{"compound": "MgBeO2", "space_group": "No. 122", "method": "HSE06", "net magnetic moment [μB per atom]": 0.0}
{"compound": "Bi2TeF4", "space_group": "No. 166", "method": "r2SCAN", "net magnetic moment [μB per atom]": 0.0}
{"compound": "Ni6PtO8", "space_group": "No. 225", "method": "r²SCAN+U+rVV10", "net magnetic moment [μB per atom]": 0.0}
{"compound": "BaB6", "space_group": "No. 221", "method": "r2SCAN", "net magnetic moment [μB per atom]": 0.0}
{"compound": "Sc3Se4", "space_group": "Pm-3m", "method": "r2SCAN", "net magnetic moment [μB per atom]": 0.0}
{"compound": "LaSmTa2O8", "space_group": "No. 4", "method": "r2SCAN", "remark": "4f moments left out", "net magnetic moment [μB per atom]": 0.0}
{"compound": "La4Sc3AlO12", "space_group": "No. 2", "method": "r2SCAN", "net magnetic moment [μB per atom]": 0.0}
{"compound": "Ni2F5", "space_group": "No. 15", "method": "r²SCAN+U", "net magnetic moment [μB per atom]": 0.0}
{"compound": "HfTaGe2As2", "space_group": "No. 99", "method": "PBEsol", "net magnetic moment [μB per atom]": 0.0}
{"compound": "BaPtO3", "space_group": "No. 62", "method": "HSE06", "net magnetic moment [μB per atom]": 0.0}
{"compound": "Th2NpO6", "space_group": "No. 164", "method": "r²SCAN+U", "remark": "the magnetic order is undecided", "net magnetic moment [μB per atom]": 0.3}
{"compound": "ordered In0.5Ga0.5As", "space_group": "No. 33", "method": "r²SCAN+rVV10", "net magnetic moment [μB per atom]": 0.0}
{"compound": "CuGaSi2As4", "space_group": "No. 82", "method": "r²SCAN+rVV10", "net magnetic moment [μB per atom]": 0.0}
{"compound": "Li6SbTe2", "space_group": "No. 164", "method": "r²SCAN+D4", "net magnetic moment [μB per atom]": 0.0}
{"compound": "Mg2Hg", "space_group": "No. 180", "method": "r2SCAN", "net magnetic moment [μB per atom]": 0.0}
{"compound": "InSn2Bi", "space_group": "No. 59", "method": "r²SCAN+rVV10", "net magnetic moment [μB per atom]": 0.0}
{"compound": "SrSnN2", "space_group": "No. 166", "method": "r2SCAN", "net magnetic moment [μB per atom]": 0.0}
{"compound": "ZnGa2Ge2O8", "space_group": "No. 64", "method": "r2SCAN", "net magnetic moment [μB per atom]": 0.0}
{"compound": "Cu3CdO4", "space_group": "Pm-3n", "method": "r²SCAN+U", "net magnetic moment [μB per atom]": 0.0}
{"compound": "MoPO4", "space_group": "No. 63", "method": "r²SCAN+U", "net magnetic moment [μB per atom]": 0.0}
{"compound": "CdAu2SnO4", "space_group": "P2/m", "method": "r²SCAN+rVV10", "net magnetic moment [μB per atom]": 0.0}
{"compound": "ThSnNSeI", "space_group": "No. 59", "method": "HSE06", "net magnetic moment [μB per atom]": 0.0}
{"compound": "La2NiZnP4", "space_group": "No. 122", "method": "r2SCAN", "net magnetic moment [μB per atom]": 0.0}
{"compound": "TiNb2B", "space_group": "Pmmn", "method": "r2SCAN", "net magnetic moment [μB per atom]": 0.0}
{"compound": "LiInP2", "space_group": "No. 113", "method": "r²SCAN+rVV10", "net magnetic moment [μB per atom]": 0.0}
{"compound": "Ca2HBr2F", "space_group": "No. 137", "method": "r²SCAN+rVV10", "net magnetic moment [μB per atom]": 0.0}
{"compound": "Ga5Bi2", "space_group": "No. 166", "method": "r²SCAN+D4", "net magnetic moment [μB per atom]": 0.0}
{"compound": "LiZnGaN2", "space_group": "No. 115", "method": "HSE06", "net magnetic moment [μB per atom]": 0.0}
{"compound": "MgInGaTe2Se2", "space_group": "No. 1", "method": "r²SCAN+rVV10", "net magnetic moment [μB per atom]": 0.0}
{"compound": "SrLaFe9Pt3InSb36", "space_group": "No. 143", "method": "r2SCAN", "net magnetic moment [μB per atom]": 0.0}
{"compound": "CrVWO6", "space_group": "P42nm", "method": "r²SCAN+U", "net magnetic moment [μB per atom]": 0.0}
{"compound": "TiBeSi", "space_group": "No. 194", "method": "r2SCAN", "net magnetic moment [μB per atom]": 0.0}